Calculated properties

compound & case & method & remark & lower limit for the imaginary reaction-coordinate frequency of the activated complex [1/cm] \\
\hline
(2×1)-reconstructed Ge(100) surface with each dimer atom capped by a single H & etch step (*Ge)2(*GeH)Ge(OCH3) + HF(g) → (*Ge)2GeF(OCH3) + *GeH2 (HF breaking the Ge-Ge dimer bond), 1.28 nm² cell & r2SCAN+rVV10 & so low a frequency is only rough & 147 \\